Calculated properties

Crystal	Symmetry	Theory	Mean hole effective mass mh* [m₀]
Tl2CdSnTe4	I-42m	r2SCAN+rVV10, averaged at 300 K	0.41
xenotime-type LaPO4	-	r2SCAN, averaged at 300 K	3.65